DFT results

When ordered Mg$_{0.75}$Zn$_{0.25}$O (I4/mmm) is calculated with DFT-r2SCAN, the a is 4.219 Å, the unit-cell parameter c is 8.455 Å, the theoretical density is 4.465 g/cc and the average distance from each atom to its closest neighbor is 2.098 Å.
We ran DFT-r2SCAN on 15R-ZnS (R3m) (-0.8% biaxial strain in the (0001) plane) and found that its a is 3.777 Å, its unit-cell parameter c is 47.03 Å, its theoretical density is 4.178 g/cc, its average distance from each atom to its closest neighbor is 2.323 Å, its shortest bond length from S to its first coordination sphere is 2.322 Å and its first-shell S bond distance (max.) is 2.334 Å. In the lab, unstrained ZnS (15R, R3m) shows a = 3.822, c = 46.79 Å (hexagonal axes). In the lab, unstrained ZnS (β, hexagonal 6mm, P63mc) shows a density of 4.1 g/cm³ (single crystal).
When O$_{12}$Pb$_5$Sn$_3$ (P1) (+0.5% biaxial strain in the (001) plane) is calculated with DFT-r2SCAN, the a is 5.573 Å, the unit cell dimension b is 7.569 Å, the unit-cell parameter c is 7.730 Å, the theoretical density is 8.784 g/cc, the average distance from each atom to its closest neighbor is 2.122 Å and the shortest bond length from O to its first coordination sphere is 2.011 Å.
We ran DFT-r2SCAN on BaMgO$_8$S$_2$ (R$\bar{3}$) and found that its a is 4.903 Å, its unit-cell parameter c is 21.96 Å, its theoretical density is 3.854 g/cc and its average distance from each atom to its closest neighbor is 1.645 Å.
We ran DFT-r2SCAN on MgPb3SnS5 (R3m) (-2.4% uniaxial strain along [0001]) and found that its a is 4.114 Å, its unit-cell parameter c is 49.59 Å, its theoretical density is 6.339 g/cc, its average distance from each atom to its closest neighbor is 2.861 Å, its shortest bond length from Pb to its first coordination sphere is 2.944 Å and its first-shell Pb bond distance (max.) is 2.980 Å.
When Si3Ge2Sn (P3m1) (-2.4% uniaxial strain along [0001]) is calculated with DFT-HSE06, the a is 4.038 Å, the unit-cell parameter c is 9.681 Å, the theoretical density is 4.231 g/cc, the average distance from each atom to its closest neighbor is 2.405 Å, the shortest bond length from Si to its first coordination sphere is 2.352 Å and the first-shell Si bond distance (max.) is 2.556 Å.
When Br$_4$CdCl$_2$IrRb (C2) (+1.2% biaxial strain in the (100) plane) is calculated with DFT-r2SCAN, the a is 6.600 Å, the unit cell dimension b is 11.99 Å, the unit-cell parameter c is 7.611 Å, the theoretical density is 4.318 g/cc, the average distance from each atom to its closest neighbor is 2.556 Å and the shortest bond length from Rb to its first coordination sphere is 3.247 Å.
We ran DFT-HSE06 on ClF$_3$H$_2$Na$_2$ (Pm) (+4.5% biaxial strain in the (001) plane) and found that its a is 5.146 Å, its unit cell dimension b is 3.810 Å, its unit-cell parameter c is 6.514 Å, its theoretical density is 1.827 g/cc, its average distance from each atom to its closest neighbor is 1.478 Å and its shortest bond length from Na to its first coordination sphere is 2.263 Å.
When AgGeInSe$_4$ (I$\bar{4}$) (+1.5% uniaxial strain along [001]) is calculated with DFT-HSE06, the a is 5.829 Å, the unit-cell parameter c is 11.17 Å, the theoretical density is 5.348 g/cc, the average distance from each atom to its closest neighbor is 2.454 Å, the shortest bond length from Se to its first coordination sphere is 2.377 Å and the first-shell Se bond distance (max.) is 2.679 Å.
We ran DFT-PBEsol on TiNbO4 (I-4m2) (-1% uniaxial strain along [001]) and found that its a is 3.911 Å, its unit-cell parameter c is 9.472 Å, its theoretical density is 4.694 g/cc, its average distance from each atom to its closest neighbor is 1.989 Å, its shortest bond length from Ti to its first coordination sphere is 1.988 Å and its first-shell Ti bond distance (max.) is 2.003 Å.
When tetragonal strontium hafnate (I4/mcm) is calculated with DFT-r2SCAN, the a is 5.743 Å, the unit-cell parameter c is 8.294 Å, the theoretical density is 7.628 g/cc, the average distance from each atom to its closest neighbor is 2.183 Å and the mean Hf–neighbor distance (6 nearest neighbors) is 2.076 Å. Experiment gives SrHfO3 (perovskite) a density of 7.74 g/cm³ (from unit-cell volume).
When In$_4$NP$_3$ (Amm2) is calculated with DFT-r2SCAN, the a is 4.012 Å, the unit cell dimension b is 8.062 Å, the unit-cell parameter c is 11.36 Å, the theoretical density is 5.118 g/cc and the average distance from each atom to its closest neighbor is 2.370 Å.